First-principles data

Ga3Al2P4As [R3m] | SevenNet-0 (machine-learned potential) | lowest optical phonon at the zone centre (negative if imaginary): 47.23 cm⁻¹
trigonal CdSnCl<sub>6</sub> (cadmium tin chloride) [No. 149] | PBEsol | formation energy: -0.98 eV per atom
cubic vanadium monoxide [No. 216] | r2SCAN (remark: not the ground state) | density: 4.640 g/cm³ | mean distance to the nearest neighbour: 1.981 Å | lattice constant a: 4.576 Å | shortest distance from V to another atom: 1.981 Å; vs measured: VO (Fm-3m): density = 5.76 g/cm³ (288 to 298 K)
rhombohedral Hg<sub>7</sub>S<sub>3</sub>Te<sub>4</sub> [No. 160] | r2SCAN | density: 7.593 g/cm³ | mean distance to the nearest neighbour: 2.681 Å | lattice constant a: 4.461 Å | lattice constant c: 76.56 Å | mean distance from the Hg site to its 4 nearest neighbours: 2.738 Å
cubic ErAuZn<sub>4</sub> intermetallic [No. 216] | r2SCAN | volume: 16.8 Å³ per atom
monoclinic ordered Cd<sub>0.2</sub>Zn<sub>0.8</sub>Se<sub>0.6</sub>Te<sub>0.4</sub> [No. 8] | AM05 | volume: 25.7 Å³ per atom
monoclinic ScMnCl<sub>5</sub> (scandium manganese chloride) [No. 15] | PBEsol | mean distance from the Cl site to its 2 nearest neighbours: 2.414 Å
trigonal ordered Mg<sub>0.375</sub>Hg<sub>0.125</sub>Zn<sub>0.5</sub>Te [No. 156] | HSE06 | electron effective mass: 0.13 electron masses
tetragonal Cu<sub>2</sub>MgO<sub>2</sub>Se<sub>2</sub>Sr<sub>2</sub> [No. 139], at p = 16 GPa | HSE06 | lattice constant a: 3.928 Å | lattice constant c: 16.92 Å | density: 6.573 g/cm³ | mean distance to the nearest neighbour: 2.287 Å | shortest distance from Mg to its first shell of neighbours: 1.964 Å | longest distance from Mg to its first shell of neighbours: 1.964 Å
rhombohedral C<sub>4</sub>NbSi<sub>3</sub> [No. 160] | r2SCAN | lattice constant a: 3.139 Å | lattice constant c: 31.80 Å | density: 4.133 g/cm³ | mean distance to the nearest neighbour: 1.919 Å
tetragonal Ag<sub>2</sub>CoSnS<sub>4</sub> (silver cobalt tin sulfide) [No. 82], biaxially strained by -1% in the (001) plane | HSE06 | volume: 22.9 Å³ per atom
rhombohedral CaSeTeZn [No. 160] | PET-MAD-S 1.6 (machine-learned potential) | lowest optical phonon at the zone centre (negative if imaginary): 23.99 cm⁻¹
Al2B2P3N [P3m1] | r2SCAN+SOC | density of states within about 0.2 eV of the Fermi level: 0.021 states/eV per atom
trigonal FeIKO<sub>6</sub> [No. 149], at p = 5 GPa | HSE06 | largest spin moment on one atom: 1.925 μB | median energy of the optical transitions: 8.615 eV
trigonal BaSr<sub>2</sub>Ti<sub>3</sub>O<sub>9</sub> (barium strontium titanium oxide) [No. 164], biaxially strained by +2.4% in the (0001) plane | HSE06 | calculated band gap: 3.01 eV
FePt6Hg [P4/mmm] | rSCAN | density of states within about 0.2 eV of the Fermi level: 0.728 states/eV per atom | spin polarisation near the Fermi level: 1.98 % | largest spin moment on one atom: 3.484 μB
monoclinic Bi<sub>2</sub>ClS<sub>4</sub>Y [No. 12] | vdW-DF-cx | volume: 24.0 Å³ per atom
triclinic Fe<sub>3</sub>AlInSi<sub>3</sub> (iron aluminum indium silicide) [No. 2], biaxially strained by -2% in the (001) plane | HSE06 | calculated smallest direct gap: 0.872 eV | mean in-plane stress, positive in tension: -8.275 GPa
KLiCdS2 [C2/m] | SevenNet-0 (machine-learned potential) | bulk modulus: 27 GPa
orthorhombic ordered Cs<sub>0.5</sub>Rb<sub>1.5</sub>PtSb<sub>2</sub> [No. 38] | PBEsol | volume: 35.2 Å³ per atom
orthorhombic Ag<sub>4</sub>CaGe<sub>2</sub>PbS<sub>8</sub> [No. 16] | PBEsol | formation energy: -0.51 eV per atom
VMnNi2 [I4/mmm] | MACE-MPA-0 (machine-learned potential) | volume: 11.4 Å³ per atom
zinc metagermanate ilmenite, +2.25% shear deformation between [0001] and [1-100] | GLLB-SC (remark: doubtful) | hole mass (harmonic mean over directions): 2.757 m_e
tetragonal Co<sub>2</sub>PtNi intermetallic [No. 123] | PBEsol | volume: 11.7 Å³ per atom